crystal; space group; method; remark; energy of mixing ΔE_mix (reference states: Li₂LuBiTe₄ and Ag₂LuBiTe₄, both in space group P2/m) [meV per atom]
monoclinic BiLuAgLiTe₄; P2/m; HSE06 hybrid DFT; doubtful: it includes the strain energy of another functional's geometry; -5.588